Computed values

* Ia-3 Mg3P2(110) on P-4m2 InGaAs2(112) [zincblende (110)]: r²SCAN+rVV10 with HSE06 band edges VBO (Mg3P2 relative to InGaAs2) -1.10 eV, CBO (Mg3P2 relative to InGaAs2) 0.572 eV